Relaxed structures from a DFT study of Rh at the Σ9 (114)[1-10] symmetric tilt grain boundary in bcc Mo

They can include metastable forms and reference structures, such as a clean host or a free molecule. Learned potentials proposed many of the starting structures, and made any amorphous part.

A periodic cell (Mo143Rh), relaxed in r2SCAN with the first 20 atoms held:
144
Lattice="8.9117 0 0 0 9.4523 0 0 0 27.2938" pbc="T T T"
Mo 1.114 3.699 0.082
Mo 5.57 3.699 0.082
Mo 3.342 8.425 0.082
Mo 7.798 8.425 0.082
Mo 1.114 1.07 0.304
Mo 5.57 1.07 0.304
Mo 3.342 5.796 0.304
Mo 7.798 5.796 0.304
Mo 3.342 3.192 1.466
Mo 7.798 3.192 1.466
Mo 1.114 7.918 1.466
Mo 5.57 7.918 1.466
Mo 3.342 0.528 25.355
Mo 7.798 0.528 25.355
Mo 1.114 5.255 25.355
Mo 5.57 5.255 25.355
Mo 3.342 3.078 26.033
Mo 7.798 3.078 26.033
Mo 1.114 7.804 26.033
Mo 5.57 7.804 26.033
Mo 3.343 0.627 2.094
Mo 7.798 0.626 2.095
Mo 1.114 5.351 2.092
Mo 5.571 5.352 2.091
Mo 1.116 2.664 2.867
Mo 5.572 2.664 2.867
Mo 3.343 7.389 2.867
Mo 7.8 7.389 2.867
Mo 1.116 0.064 3.563
Mo 5.572 0.063 3.563
Mo 3.343 4.789 3.565
Mo 7.8 4.788 3.565
Mo 3.343 2.131 4.359
Mo 7.799 2.132 4.358
Mo 1.115 6.861 4.358
Mo 5.571 6.859 4.356
Mo 1.116 4.256 5.058
Mo 5.572 4.258 5.055
Mo 3.343 8.983 5.059
Mo 7.8 8.983 5.06
Mo 1.115 1.628 5.826
Mo 5.571 1.627 5.824
Mo 3.343 6.351 5.823
Mo 7.8 6.351 5.823
Mo 3.344 3.737 6.543
Mo 7.798 3.737 6.543
Mo 1.116 8.464 6.534
Mo 5.571 8.464 6.537
Mo 3.341 1.093 7.338
Mo 7.801 1.093 7.338
Mo 1.115 5.821 7.334
Mo 5.57 5.823 7.331
Mo 1.114 3.205 8.048
Mo 5.571 3.21 8.027
Mo 3.343 7.936 8.042
Mo 7.797 7.937 8.042
Mo 1.114 0.582 8.805
Mo 5.569 0.584 8.796
Mo 3.344 5.304 8.795
Mo 7.796 5.304 8.794
Mo 3.343 2.696 9.525
Mo 7.798 2.696 9.525
Mo 1.115 7.419 9.494
Mo 5.571 7.43 9.509
Mo 3.336 0.04 10.32
Mo 7.805 0.039 10.32
Mo 1.114 4.759 10.303
Mo 5.571 4.772 10.297
Mo 1.115 2.158 11.047
Mo 5.571 2.176 10.985
Mo 3.34 6.896 11.007
Mo 7.802 6.896 11.007
Mo 3.342 4.195 11.732
Mo 7.799 4.195 11.732
Mo 1.115 8.926 11.736
Mo 5.571 8.925 11.721
Mo 3.357 1.665 12.418
Mo 7.787 1.667 12.417
Mo 1.116 6.385 12.385
Mo 5.571 6.386 12.389
Rh 1.115 0.996 13.726
Mo 5.572 1.05 13.734
Mo 3.331 5.761 13.734
Mo 7.812 5.761 13.734
Mo 1.111 3.71 13.841
Mo 3.271 8.431 13.942
Mo 7.867 8.431 13.94
Mo 5.569 3.686 13.958
Mo 3.345 1.544 15.086
Mo 7.796 1.544 15.085
Mo 1.114 6.288 15.124
Mo 5.57 6.282 15.098
Mo 3.341 4.105 15.721
Mo 7.799 4.105 15.72
Mo 1.114 8.842 15.723
Mo 5.57 8.841 15.728
Mo 1.114 2.067 16.453
Mo 5.57 2.075 16.52
Mo 3.337 6.805 16.497
Mo 7.802 6.805 16.497
Mo 1.114 4.663 17.195
Mo 5.569 4.672 17.19
Mo 3.338 9.397 17.189
Mo 7.802 9.397 17.188
Mo 3.345 2.596 17.977
Mo 7.796 2.595 17.977
Mo 1.114 7.315 18.011
Mo 5.571 7.327 17.991
Mo 1.114 0.477 18.684
Mo 5.57 0.476 18.691
Mo 3.343 5.196 18.691
Mo 7.797 5.195 18.691
Mo 1.115 3.098 19.444
Mo 5.571 3.102 19.463
Mo 3.343 7.828 19.453
Mo 7.798 7.829 19.453
Mo 3.341 0.991 20.167
Mo 7.8 0.991 20.168
Mo 1.115 5.715 20.17
Mo 5.57 5.718 20.168
Mo 3.344 3.633 20.96
Mo 7.797 3.633 20.96
Mo 1.115 8.361 20.969
Mo 5.571 8.362 20.965
Mo 1.115 1.521 21.67
Mo 5.571 1.519 21.671
Mo 3.343 6.245 21.672
Mo 7.798 6.245 21.672
Mo 1.115 4.144 22.424
Mo 5.571 4.144 22.427
Mo 3.342 8.87 22.425
Mo 7.799 8.87 22.425
Mo 3.342 2.022 23.145
Mo 7.799 2.022 23.145
Mo 5.57 6.749 23.145
Mo 1.114 6.75 23.143
Mo 3.342 4.681 23.932
Mo 7.8 4.681 23.932
Mo 1.115 9.408 23.935
Mo 5.571 9.408 23.935
Mo 1.115 2.558 24.645
Mo 5.571 2.558 24.644
Mo 3.342 7.283 24.645
Mo 7.799 7.283 24.645

A periodic cell (Mo143Rh), relaxed in r2SCAN with the first 20 atoms held:
144
Lattice="8.9117 0 0 0 9.4523 0 0 0 27.2938" pbc="T T T"
Mo 1.114 3.699 0.082
Mo 5.57 3.699 0.082
Mo 3.342 8.425 0.082
Mo 7.798 8.425 0.082
Mo 1.114 1.07 0.304
Mo 5.57 1.07 0.304
Mo 3.342 5.796 0.304
Mo 7.798 5.796 0.304
Mo 3.342 3.192 1.466
Mo 7.798 3.192 1.466
Mo 1.114 7.918 1.466
Mo 5.57 7.918 1.466
Mo 3.342 0.528 25.355
Mo 7.798 0.528 25.355
Mo 1.114 5.255 25.355
Mo 5.57 5.255 25.355
Mo 3.342 3.078 26.033
Mo 7.798 3.078 26.033
Mo 1.114 7.804 26.033
Mo 5.57 7.804 26.033
Mo 3.342 0.615 2.09
Mo 7.798 0.615 2.09
Mo 1.114 5.341 2.09
Mo 5.569 5.341 2.089
Mo 1.115 2.645 2.862
Mo 5.57 2.644 2.862
Mo 3.342 7.371 2.863
Mo 7.799 7.371 2.861
Mo 1.115 0.04 3.561
Mo 5.571 0.04 3.561
Mo 3.343 4.766 3.56
Mo 7.799 4.766 3.56
Mo 3.343 2.104 4.347
Mo 7.799 2.104 4.346
Mo 1.115 6.831 4.345
Mo 5.571 6.831 4.345
Mo 1.115 4.223 5.049
Mo 5.57 4.223 5.048
Mo 3.343 8.948 5.05
Mo 7.799 8.949 5.049
Mo 1.115 1.585 5.817
Mo 5.571 1.585 5.817
Mo 3.342 6.313 5.819
Mo 7.798 6.313 5.817
Mo 3.342 3.693 6.529
Mo 7.798 3.694 6.528
Mo 1.115 8.42 6.531
Mo 5.57 8.42 6.531
Mo 3.342 1.043 7.315
Mo 7.798 1.042 7.312
Mo 1.115 5.771 7.31
Mo 5.569 5.772 7.31
Mo 1.114 3.15 8.023
Mo 5.569 3.151 8.024
Mo 3.342 7.877 8.029
Mo 7.798 7.877 8.025
Mo 1.113 0.512 8.797
Mo 5.57 0.512 8.796
Mo 3.341 5.24 8.797
Mo 7.798 5.241 8.791
Mo 3.342 2.63 9.497
Mo 7.797 2.63 9.494
Mo 1.115 7.355 9.499
Mo 5.569 7.355 9.5
Mo 1.114 4.703 10.273
Mo 5.57 4.704 10.273
Mo 3.342 9.423 10.286
Mo 7.798 9.42 10.281
Mo 1.115 2.092 10.983
Mo 5.568 2.092 10.983
Mo 3.342 6.818 10.991
Mo 7.798 6.818 10.986
Mo 7.798 4.122 11.731
Mo 3.342 4.126 11.757
Mo 1.112 8.843 11.76
Mo 5.574 8.843 11.759
Mo 3.343 1.536 12.38
Mo 7.798 1.538 12.379
Mo 1.097 6.263 12.391
Mo 5.589 6.263 12.391
Mo 1.144 3.648 13.43
Mo 5.54 3.648 13.431
Mo 7.797 8.325 13.501
Mo 3.34 8.385 13.513
Mo 1.097 1.031 13.774
Mo 5.591 1.03 13.774
Mo 7.8 5.682 13.788
Mo 3.345 5.75 13.778
Mo 3.343 1.634 15.11
Mo 7.799 1.649 15.101
Mo 1.106 6.335 15.121
Mo 5.581 6.334 15.12
Mo 3.342 4.179 15.814
Rh 7.796 4.155 15.825
Mo 1.106 8.899 15.783
Mo 5.579 8.899 15.784
Mo 1.096 2.164 16.496
Mo 5.588 2.165 16.495
Mo 3.342 6.866 16.484
Mo 7.798 6.911 16.486
Mo 3.342 0.018 17.191
Mo 7.797 0.026 17.196
Mo 1.119 4.742 17.205
Mo 5.564 4.742 17.206
Mo 7.798 2.621 18.046
Mo 3.342 2.665 17.992
Mo 1.111 7.389 17.996
Mo 5.573 7.388 17.996
Mo 1.12 0.531 18.711
Mo 5.564 0.531 18.712
Mo 7.798 5.246 18.686
Mo 3.342 5.265 18.724
Mo 1.11 3.15 19.466
Mo 5.574 3.149 19.465
Mo 3.342 7.871 19.458
Mo 7.798 7.872 19.456
Mo 3.342 1.033 20.17
Mo 7.798 1.025 20.182
Mo 1.109 5.759 20.168
Mo 5.575 5.759 20.168
Mo 3.342 3.672 20.97
Mo 7.798 3.67 20.975
Mo 1.115 8.398 20.972
Mo 5.57 8.398 20.972
Mo 1.115 1.554 21.68
Mo 5.57 1.555 21.681
Mo 3.343 6.283 21.681
Mo 7.798 6.276 21.667
Mo 1.115 4.172 22.432
Mo 5.57 4.172 22.432
Mo 3.342 8.897 22.426
Mo 7.799 8.896 22.43
Mo 3.343 2.044 23.147
Mo 7.799 2.043 23.146
Mo 1.116 6.769 23.147
Mo 5.569 6.769 23.147
Mo 3.343 4.697 23.939
Mo 7.799 4.697 23.941
Mo 1.116 9.424 23.942
Mo 5.571 9.424 23.942
Mo 1.115 2.568 24.649
Mo 5.571 2.568 24.65
Mo 3.343 7.294 24.65
Mo 7.799 7.294 24.646

A periodic cell (Mo143Rh), relaxed in r2SCAN with the first 20 atoms held:
144
Lattice="8.9117 0 0 0 9.4523 0 0 0 27.2938" pbc="T T T"
Mo 1.114 3.699 0.082
Mo 5.57 3.699 0.082
Mo 3.342 8.425 0.082
Mo 7.798 8.425 0.082
Mo 1.114 1.07 0.304
Mo 5.57 1.07 0.304
Mo 3.342 5.796 0.304
Mo 7.798 5.796 0.304
Mo 3.342 3.192 1.466
Mo 7.798 3.192 1.466
Mo 1.114 7.918 1.466
Mo 5.57 7.918 1.466
Mo 3.342 0.528 25.355
Mo 7.798 0.528 25.355
Mo 1.114 5.255 25.355
Mo 5.57 5.255 25.355
Mo 3.342 3.078 26.033
Mo 7.798 3.078 26.033
Mo 1.114 7.804 26.033
Mo 5.57 7.804 26.033
Mo 3.342 0.628 2.092
Mo 7.798 0.628 2.088
Mo 1.114 5.355 2.087
Mo 5.569 5.355 2.087
Mo 1.114 2.667 2.863
Mo 5.57 2.667 2.863
Mo 3.342 7.393 2.864
Mo 7.798 7.394 2.866
Mo 1.114 0.069 3.557
Mo 5.57 0.068 3.557
Mo 3.342 4.794 3.558
Mo 7.798 4.795 3.557
Mo 3.341 2.14 4.351
Mo 7.797 2.139 4.352
Mo 1.114 6.865 4.352
Mo 5.567 6.865 4.352
Mo 1.114 4.266 5.049
Mo 5.568 4.267 5.049
Mo 3.341 8.992 5.056
Mo 7.796 8.991 5.052
Mo 1.113 1.638 5.815
Mo 5.568 1.638 5.815
Mo 3.34 6.366 5.815
Mo 7.796 6.358 5.829
Mo 7.795 3.748 6.525
Mo 3.339 3.75 6.532
Mo 1.112 8.476 6.53
Mo 5.567 8.476 6.53
Mo 3.339 1.107 7.325
Mo 7.794 1.1 7.311
Mo 1.106 5.833 7.326
Mo 5.571 5.833 7.326
Mo 1.106 3.224 8.026
Mo 5.569 3.224 8.026
Mo 3.338 7.944 8.033
Mo 7.794 7.945 8.036
Mo 1.116 0.597 8.783
Mo 5.559 0.597 8.783
Mo 3.338 5.33 8.771
Mo 7.793 5.311 8.809
Mo 7.794 2.676 9.448
Mo 3.338 2.721 9.506
Mo 1.107 7.445 9.501
Mo 5.568 7.446 9.502
Mo 3.337 0.073 10.299
Mo 7.793 0.081 10.291
Mo 1.113 4.798 10.286
Mo 5.563 4.797 10.286
Mo 1.091 2.215 11
Mo 5.585 2.215 10.999
Mo 3.338 6.915 11.01
Mo 7.794 6.959 11.01
Mo 3.338 4.22 11.674
Rh 7.795 4.188 11.664
Mo 1.101 8.94 11.702
Mo 5.574 8.94 11.7
Mo 3.339 1.669 12.389
Mo 7.794 1.68 12.399
Mo 1.102 6.372 12.378
Mo 5.574 6.372 12.379
Mo 1.091 1.03 13.717
Mo 5.584 1.029 13.716
Mo 7.794 5.682 13.7
Mo 3.338 5.75 13.714
Mo 7.79 8.319 14
Mo 3.334 8.382 13.979
Mo 1.137 3.64 14.061
Mo 5.533 3.641 14.061
Mo 3.336 1.51 15.115
Mo 7.791 1.511 15.114
Mo 1.089 6.236 15.103
Mo 5.581 6.236 15.103
Mo 3.335 4.093 15.731
Mo 1.104 8.811 15.729
Mo 5.566 8.81 15.729
Mo 7.791 4.089 15.755
Mo 5.562 2.05 16.512
Mo 1.108 2.05 16.512
Mo 3.336 6.776 16.504
Mo 7.791 6.776 16.508
Mo 1.108 4.656 17.219
Mo 5.564 4.657 17.219
Mo 3.336 9.377 17.206
Mo 7.792 9.374 17.211
Mo 3.337 2.581 17.999
Mo 7.793 2.58 18.002
Mo 1.11 7.306 17.997
Mo 5.564 7.306 17.997
Mo 1.109 0.456 18.698
Mo 5.565 0.456 18.698
Mo 3.337 5.184 18.698
Mo 7.793 5.186 18.703
Mo 1.11 3.087 19.467
Mo 5.566 3.087 19.467
Mo 3.338 7.813 19.462
Mo 7.794 7.813 19.466
Mo 3.338 0.977 20.179
Mo 7.794 0.977 20.182
Mo 1.111 5.706 20.184
Mo 5.565 5.706 20.184
Mo 3.339 3.623 20.972
Mo 7.795 3.624 20.972
Mo 1.111 8.35 20.97
Mo 5.567 8.35 20.97
Mo 1.111 1.51 21.678
Mo 5.567 1.51 21.679
Mo 3.339 6.237 21.677
Mo 7.795 6.237 21.679
Mo 1.113 4.137 22.432
Mo 5.567 4.137 22.432
Mo 3.34 8.863 22.431
Mo 7.796 8.863 22.432
Mo 3.34 2.017 23.149
Mo 7.796 2.017 23.15
Mo 1.112 6.744 23.151
Mo 5.568 6.744 23.151
Mo 3.342 4.677 23.937
Mo 7.797 4.677 23.937
Mo 1.113 9.404 23.937
Mo 5.57 9.404 23.937
Mo 1.114 2.554 24.648
Mo 5.57 2.554 24.649
Mo 3.343 7.28 24.647
Mo 7.798 7.28 24.649

A periodic cell (Mo143Rh), relaxed in r2SCAN with the first 20 atoms held:
144
Lattice="8.9117 0 0 0 9.4523 0 0 0 27.2938" pbc="T T T"
Mo 1.114 3.699 0.082
Mo 5.57 3.699 0.082
Mo 3.342 8.425 0.082
Mo 7.798 8.425 0.082
Mo 1.114 1.07 0.304
Mo 5.57 1.07 0.304
Mo 3.342 5.796 0.304
Mo 7.798 5.796 0.304
Mo 3.342 3.192 1.466
Mo 7.798 3.192 1.466
Mo 1.114 7.918 1.466
Mo 5.57 7.918 1.466
Mo 3.342 0.528 25.355
Mo 7.798 0.528 25.355
Mo 1.114 5.255 25.355
Mo 5.57 5.255 25.355
Mo 3.342 3.078 26.033
Mo 7.798 3.078 26.033
Mo 1.114 7.804 26.033
Mo 5.57 7.804 26.033
Mo 3.342 0.623 2.092
Mo 7.798 0.623 2.091
Mo 1.115 5.349 2.094
Mo 5.569 5.348 2.094
Mo 1.115 2.658 2.865
Mo 5.571 2.658 2.865
Mo 3.343 7.384 2.865
Mo 7.799 7.385 2.864
Mo 1.115 0.057 3.562
Mo 5.571 0.057 3.561
Mo 3.343 4.782 3.566
Mo 7.799 4.783 3.562
Mo 3.342 2.125 4.354
Mo 7.798 2.124 4.354
Mo 1.115 6.849 4.354
Mo 5.569 6.85 4.354
Mo 1.114 4.247 5.057
Mo 5.571 4.247 5.057
Mo 3.342 8.973 5.055
Mo 7.798 8.974 5.053
Mo 1.114 1.615 5.821
Mo 5.57 1.615 5.821
Mo 3.342 6.336 5.824
Mo 7.798 6.343 5.819
Mo 3.341 3.718 6.546
Mo 7.798 3.726 6.531
Mo 1.114 8.451 6.534
Mo 5.569 8.451 6.533
Mo 3.341 1.081 7.326
Mo 7.797 1.08 7.326
Mo 1.115 5.801 7.329
Mo 5.566 5.802 7.328
Mo 1.115 3.193 8.038
Mo 5.566 3.193 8.038
Mo 3.34 7.91 8.027
Mo 7.796 7.92 8.033
Mo 1.115 0.564 8.795
Mo 5.565 0.564 8.795
Mo 3.34 5.276 8.81
Mo 7.796 5.292 8.784
Mo 3.34 2.661 9.543
Mo 7.796 2.692 9.486
Mo 1.111 7.409 9.505
Mo 5.571 7.409 9.506
Mo 3.34 9.44 10.248
Mo 7.797 0.025 10.3
Mo 1.126 4.743 10.307
Mo 5.555 4.743 10.307
Mo 1.073 2.154 11
Mo 5.609 2.156 10.999
Mo 3.341 6.888 10.997
Mo 7.796 6.89 11.001
Mo 7.796 4.198 11.704
Mo 1.127 8.918 11.727
Mo 5.553 8.919 11.725
Mo 3.339 4.121 11.782
Rh 3.343 1.497 12.325
Mo 7.797 1.649 12.382
Mo 1.114 6.359 12.376
Mo 5.567 6.358 12.376
Mo 1.112 1.082 13.72
Mo 5.573 1.078 13.72
Mo 3.34 5.768 13.712
Mo 7.796 5.772 13.718
Mo 7.795 8.434 13.87
Mo 1.062 3.706 14.003
Mo 5.611 3.704 14.006
Mo 3.338 8.4 13.961
Mo 3.34 1.598 15.035
Mo 7.796 1.569 15.12
Mo 1.11 6.301 15.108
Mo 5.568 6.301 15.108
Mo 3.339 4.135 15.73
Mo 7.794 4.136 15.739
Mo 1.116 8.877 15.704
Mo 5.562 8.876 15.706
Mo 1.12 2.092 16.497
Mo 5.559 2.092 16.497
Mo 3.339 6.821 16.497
Mo 7.795 6.827 16.498
Mo 1.112 4.695 17.207
Mo 5.566 4.696 17.207
Mo 3.34 9.42 17.182
Mo 7.795 9.417 17.194
Mo 3.34 2.613 17.977
Mo 7.796 2.619 17.998
Mo 1.114 7.349 17.993
Mo 5.566 7.349 17.994
Mo 1.114 0.493 18.686
Mo 5.565 0.493 18.686
Mo 3.34 5.218 18.692
Mo 7.795 5.22 18.695
Mo 1.113 3.118 19.459
Mo 5.568 3.118 19.459
Mo 3.34 7.846 19.453
Mo 7.796 7.847 19.455
Mo 3.341 1.004 20.169
Mo 7.797 1.004 20.17
Mo 1.112 5.734 20.173
Mo 5.569 5.734 20.173
Mo 3.341 3.647 20.961
Mo 7.797 3.648 20.967
Mo 1.114 8.374 20.967
Mo 5.569 8.374 20.967
Mo 1.114 1.531 21.671
Mo 5.569 1.531 21.67
Mo 3.341 6.257 21.672
Mo 7.797 6.258 21.673
Mo 1.114 4.154 22.427
Mo 5.569 4.154 22.427
Mo 3.342 8.88 22.425
Mo 7.798 8.88 22.425
Mo 3.342 2.03 23.145
Mo 7.797 2.029 23.145
Mo 1.114 6.758 23.146
Mo 5.569 6.757 23.146
Mo 3.342 4.688 23.933
Mo 7.799 4.688 23.935
Mo 1.115 9.414 23.935
Mo 5.57 9.414 23.936
Mo 1.115 2.562 24.644
Mo 5.571 2.562 24.644
Mo 3.342 7.288 24.645
Mo 7.798 7.288 24.645

A periodic cell (Mo143Rh), relaxed in r2SCAN with the first 20 atoms held:
144
Lattice="8.9117 0 0 0 9.4523 0 0 0 27.2938" pbc="T T T"
Mo 1.114 3.699 0.082
Mo 5.57 3.699 0.082
Mo 3.342 8.425 0.082
Mo 7.798 8.425 0.082
Mo 1.114 1.07 0.304
Mo 5.57 1.07 0.304
Mo 3.342 5.796 0.304
Mo 7.798 5.796 0.304
Mo 3.342 3.192 1.466
Mo 7.798 3.192 1.466
Mo 1.114 7.918 1.466
Mo 5.57 7.918 1.466
Mo 3.342 0.528 25.355
Mo 7.798 0.528 25.355
Mo 1.114 5.255 25.355
Mo 5.57 5.255 25.355
Mo 3.342 3.078 26.033
Mo 7.798 3.078 26.033
Mo 1.114 7.804 26.033
Mo 5.57 7.804 26.033
Mo 3.342 0.625 2.093
Mo 7.798 0.625 2.092
Mo 1.115 5.351 2.093
Mo 5.57 5.351 2.093
Mo 1.115 2.662 2.868
Mo 5.571 2.662 2.868
Mo 3.344 7.388 2.864
Mo 7.799 7.388 2.866
Mo 1.116 0.061 3.563
Mo 5.571 0.061 3.563
Mo 3.343 4.787 3.565
Mo 7.799 4.788 3.563
Mo 3.343 2.131 4.357
Mo 7.798 2.131 4.355
Mo 1.115 6.857 4.356
Mo 5.571 6.857 4.356
Mo 1.115 4.254 5.057
Mo 5.571 4.254 5.058
Mo 3.343 8.981 5.058
Mo 7.799 8.982 5.056
Mo 1.116 1.623 5.827
Mo 5.569 1.623 5.826
Mo 3.343 6.35 5.823
Mo 7.799 6.351 5.822
Mo 3.342 3.734 6.54
Mo 7.798 3.735 6.535
Mo 1.115 8.462 6.536
Mo 5.57 8.462 6.536
Mo 3.342 1.09 7.333
Mo 7.798 1.091 7.328
Mo 1.116 5.817 7.33
Mo 5.569 5.817 7.331
Mo 1.114 3.203 8.041
Mo 5.569 3.203 8.041
Mo 3.342 7.935 8.038
Mo 7.797 7.933 8.031
Mo 1.114 0.577 8.803
Mo 5.568 0.578 8.803
Mo 3.341 5.298 8.796
Mo 7.797 5.304 8.79
Mo 3.341 2.691 9.528
Mo 7.798 2.7 9.505
Mo 1.117 7.424 9.506
Mo 5.566 7.424 9.506
Mo 3.342 0.041 10.316
Mo 7.797 0.041 10.291
Mo 1.113 4.76 10.295
Mo 5.57 4.76 10.295
Mo 1.125 2.166 11.02
Mo 5.558 2.166 11.022
Mo 3.342 6.878 10.997
Mo 7.798 6.895 10.994
Mo 3.342 4.194 11.748
Mo 7.797 4.191 11.726
Mo 1.118 8.927 11.75
Mo 5.564 8.927 11.75
Mo 7.799 1.632 12.371
Mo 1.11 6.364 12.379
Mo 5.574 6.364 12.38
Mo 3.341 1.657 12.473
Mo 3.341 8.415 13.549
Mo 1.092 1.051 13.749
Mo 7.799 5.774 13.723
Mo 5.593 1.052 13.75
Mo 3.342 5.785 13.754
Mo 1.099 3.686 13.926
Mo 5.579 3.687 13.928
Mo 7.795 8.421 13.936
Mo 7.797 1.569 15.113
Mo 1.12 6.302 15.111
Mo 5.564 6.302 15.112
Rh 3.343 1.407 15.167
Mo 3.34 4.079 15.666
Mo 7.797 4.137 15.737
Mo 1.138 8.863 15.744
Mo 5.544 8.863 15.744
Mo 1.083 2.084 16.498
Mo 5.6 2.086 16.499
Mo 3.341 6.822 16.507
Mo 7.797 6.819 16.493
Mo 1.121 4.671 17.18
Mo 5.561 4.671 17.181
Mo 7.797 9.403 17.195
Mo 3.341 9.368 17.255
Mo 3.342 2.583 17.943
Mo 7.798 2.611 18.008
Mo 1.109 7.33 17.995
Mo 5.575 7.33 17.995
Mo 1.119 0.48 18.697
Mo 5.564 0.48 18.697
Mo 3.342 5.191 18.67
Mo 7.797 5.205 18.693
Mo 1.117 3.105 19.453
Mo 5.566 3.105 19.454
Mo 3.342 7.82 19.467
Mo 7.798 7.832 19.455
Mo 3.342 0.994 20.176
Mo 7.798 0.994 20.17
Mo 1.115 5.716 20.169
Mo 5.569 5.715 20.169
Mo 3.342 3.628 20.949
Mo 7.798 3.637 20.968
Mo 1.115 8.363 20.969
Mo 5.571 8.363 20.969
Mo 1.114 1.522 21.674
Mo 5.571 1.523 21.674
Mo 3.343 6.242 21.666
Mo 7.798 6.248 21.672
Mo 1.114 4.146 22.424
Mo 5.571 4.146 22.424
Mo 3.343 8.871 22.427
Mo 7.798 8.871 22.428
Mo 3.342 2.026 23.145
Mo 7.798 2.024 23.144
Mo 1.115 6.748 23.145
Mo 5.569 6.747 23.145
Mo 3.343 4.681 23.929
Mo 7.799 4.682 23.934
Mo 1.115 9.409 23.935
Mo 5.571 9.41 23.936
Mo 1.115 2.558 24.646
Mo 5.57 2.558 24.646
Mo 3.343 7.282 24.644
Mo 7.799 7.284 24.646

A periodic cell (Mo143Rh), relaxed in r2SCAN with the first 20 atoms held:
144
Lattice="8.9117 0 0 0 9.4523 0 0 0 27.2938" pbc="T T T"
Mo 1.114 3.699 0.082
Mo 5.57 3.699 0.082
Mo 3.342 8.425 0.082
Mo 7.798 8.425 0.082
Mo 1.114 1.07 0.304
Mo 5.57 1.07 0.304
Mo 3.342 5.796 0.304
Mo 7.798 5.796 0.304
Mo 3.342 3.192 1.466
Mo 7.798 3.192 1.466
Mo 1.114 7.918 1.466
Mo 5.57 7.918 1.466
Mo 3.342 0.528 25.355
Mo 7.798 0.528 25.355
Mo 1.114 5.255 25.355
Mo 5.57 5.255 25.355
Mo 3.342 3.078 26.033
Mo 7.798 3.078 26.033
Mo 1.114 7.804 26.033
Mo 5.57 7.804 26.033
Mo 3.342 0.624 2.09
Mo 7.799 0.624 2.091
Mo 1.115 5.35 2.091
Mo 5.571 5.351 2.09
Mo 1.115 2.661 2.865
Mo 5.571 2.659 2.863
Mo 3.343 7.387 2.863
Mo 7.8 7.386 2.863
Mo 1.116 0.059 3.562
Mo 5.572 0.058 3.561
Mo 3.344 4.786 3.559
Mo 7.799 4.786 3.559
Mo 3.343 2.127 4.352
Mo 7.799 2.127 4.352
Mo 1.115 6.855 4.354
Mo 5.571 6.855 4.352
Mo 1.116 4.251 5.053
Mo 5.572 4.251 5.053
Mo 3.344 8.979 5.054
Mo 7.8 8.979 5.055
Mo 1.116 1.618 5.82
Mo 5.572 1.619 5.82
Mo 3.345 6.348 5.817
Mo 7.799 6.348 5.817
Mo 3.344 3.73 6.529
Mo 7.8 3.731 6.528
Mo 1.116 8.457 6.536
Mo 5.572 8.455 6.536
Mo 3.344 1.083 7.327
Mo 7.8 1.083 7.327
Mo 1.116 5.814 7.325
Mo 5.571 5.813 7.322
Mo 1.115 3.196 8.031
Mo 5.571 3.196 8.03
Mo 3.344 7.925 8.032
Mo 7.799 7.925 8.032
Mo 1.115 0.564 8.795
Mo 5.571 0.567 8.793
Mo 3.344 5.3 8.782
Mo 7.798 5.3 8.782
Mo 3.344 2.689 9.499
Mo 7.8 2.689 9.499
Mo 1.116 7.419 9.506
Mo 5.572 7.415 9.514
Mo 3.343 0.028 10.303
Mo 7.801 0.028 10.304
Mo 1.116 4.759 10.274
Mo 5.572 4.756 10.284
Mo 1.117 2.155 11.01
Mo 5.573 2.154 10.998
Mo 3.336 6.884 11.003
Mo 7.809 6.884 11.004
Mo 3.353 4.185 11.68
Mo 7.792 4.186 11.679
Mo 5.572 8.903 11.73
Mo 1.117 8.922 11.774
Mo 3.357 1.64 12.391
Mo 7.789 1.641 12.392
Mo 1.117 6.338 12.377
Mo 5.572 6.337 12.395
Mo 5.574 1.004 13.737
Mo 1.119 1.053 13.748
Rh 1.111 3.731 13.696
Mo 3.325 5.695 13.74
Mo 7.821 5.696 13.74
Mo 3.289 8.357 13.835
Mo 7.849 8.358 13.833
Mo 5.569 3.63 13.897
Mo 3.355 1.565 15.113
Mo 7.789 1.566 15.112
Mo 1.116 6.26 15.132
Mo 5.571 6.273 15.089
Mo 1.115 8.849 15.705
Mo 5.571 8.835 15.74
Mo 3.347 4.117 15.788
Mo 7.794 4.117 15.788
Mo 1.114 2.094 16.488
Mo 5.57 2.072 16.504
Mo 3.335 6.802 16.5
Mo 7.806 6.803 16.5
Mo 1.114 4.681 17.229
Mo 5.571 4.673 17.2
Mo 3.341 9.4 17.189
Mo 7.8 9.4 17.188
Mo 3.345 2.609 18.001
Mo 7.797 2.609 18.001
Mo 1.115 7.338 17.995
Mo 5.571 7.333 17.984
Mo 1.114 0.48 18.694
Mo 5.571 0.479 18.697
Mo 3.343 5.213 18.71
Mo 7.798 5.214 18.71
Mo 1.115 3.103 19.463
Mo 5.571 3.106 19.461
Mo 3.342 7.834 19.462
Mo 7.8 7.834 19.461
Mo 3.343 0.993 20.17
Mo 7.799 0.993 20.17
Mo 1.115 5.723 20.175
Mo 5.571 5.722 20.171
Mo 3.343 3.639 20.973
Mo 7.799 3.639 20.974
Mo 1.115 8.364 20.967
Mo 5.571 8.364 20.966
Mo 1.115 1.522 21.674
Mo 5.571 1.523 21.675
Mo 3.344 6.252 21.679
Mo 7.797 6.252 21.679
Mo 1.115 4.147 22.43
Mo 5.57 4.146 22.43
Mo 3.343 8.874 22.428
Mo 7.799 8.874 22.428
Mo 3.342 2.024 23.147
Mo 7.798 2.024 23.147
Mo 1.115 6.752 23.146
Mo 5.571 6.752 23.146
Mo 3.344 4.685 23.939
Mo 7.798 4.684 23.939
Mo 1.115 9.411 23.936
Mo 5.571 9.41 23.936
Mo 1.115 2.559 24.646
Mo 5.571 2.558 24.648
Mo 3.342 7.286 24.648
Mo 7.8 7.286 24.648
